First-principles data

HSE06 hybrid DFT run on anatase-type ZrO2 finished: net spin moment = 0.00 Bohr magnetons per atom